Formula, Case, Functional, Remark, Result
a single Al adatom on Cu(100) under 3% of biaxial tension, -, RPBE, the same calculation in r2SCAN+rVV10 missed its lab check on metal adatoms, energy change on adsorbing an isolated atom on the surface (negative if bound) -3.071 eV
aqueous-phase scission by H3PO4 of the Ga–O linkage in the [Ga(OH)3–OSi(OH)3]⁻ cluster representing a silicate of gallium, "3 additional explicit H₂O, etchant at 1 mol L⁻¹, path starting with binding of the new group at the metal center", ωB97M-V/C-PCM//B3LYP-D4, "this method missed its lab check; includes the metal's uptake of water; the metal may hold too few waters; forms with a further bridge, which can be much lower, were left out", "G_rel of the 1st intermediate (intact bond, new metal-bound group other than H2O, T = 25 °C, referenced to separated reactants) -58.3 kJ mol⁻¹; ΔG_PC relative to isolated reactants (T = 25 °C) -38.3 kJ mol⁻¹"
the second intermediate in the aqueous cleavage of the Ge-Ge bond of Ge(OH)2F-GeH3 (a cluster model of germanium) by HF2⁻, "3 further explicit waters, etchant at 1 mol/L, associative path; at this point: adduct", ωB97M-V/SMD//B3LYP-D4, -, Wiberg bond index of the Ge–Ge bond to the leaving group 0.89; IAO net charge q(Ge) of the central atom 1.43 e; leaving-germanium IAO charge 0.23 e
"Cl2 on the OH/H-terminated Si0.5Ge0.5(100) surface (OH on each dimer's Si, H on its Ge, on alternate sides of the row)", "undissociated, 0.82 molecules/nm²", r²SCAN+rVV10, "one random arrangement of the alloy; at best metastable, as a reacted form is lower in r2SCAN+rVV10", "net QTAIM charge of the adsorbate -0.08 e; adsorption-induced change in vacuum level, ΔE_vac 0.15 eV"
gaseous Cu(nacnac)(NCMe), "name: (acetonitrile)(N,N'-dimethyl-2,4-pentanediiminato)copper", ωB97M-V//ωB97X-D3(BJ), -, N(2p) character of the hole left by vertical ionisation 47 %; C(2p) character of the hole left by vertical ionisation 43 %; H(1s) character of the hole left by vertical ionisation 5 %; rms radius of the hole orbital for vertical ionization 2.0 angstrom
"SiO2(101) (α-cristobalite, 4.9 single silanols/nm²)", "band of the Si-O stretch of OH bonded to Si (mixed with the motion of the slab's own bonds; 2 modes per cell) at the reacting site after the step O-HfI3* + H2O → O-HfI2(OH)* + HI (earlier: HfI4 binds at O-H and loses I as HI), simulation cell of 1.6 nm²", DFT (PBEsol), not checked against measurements; the product may have lower forms, "infrared intensity I_⊥ (per cell, field perpendicular to the surface plane) 130 km/mol"
pristine Co(0001), "O atom (in OH; bonded to H, and to 3 Co of the surface) of the adsorbed product of the step H2O → OH* + H* (H2O dissociates at a bond to H), θ = 1.19 nm⁻²", r²SCAN on r²SCAN+rVV10 geometries, the product may have lower forms, "net Bader charge of the oxygen atom in the ground state -1.26 e; net Bader charge of the core-ionized oxygen atom, core-hole charge included -1.03 e; change in adsorbate Bader electron population from the ground state to the core-hole state (overestimates electron transfer) 0.45"
slab of Ge(111) whose top-layer atoms are each capped with one H, "etch step (*Ge)3GeBr + HBr(g) → (*Ge)2GeBr2 + *GeH (HBr breaking the Ge-Ge back bond), in-plane cell area of 1.25 nm²", rev-vdW-DF2//r²SCAN+rVV10, r2SCAN+rVV10 missed its lab check on barriers, E_a (from the adsorbed state) 1.78 eV; transition state energy E_TS referenced to the free reactants 1.54 eV; reverse barrier height 1.10 eV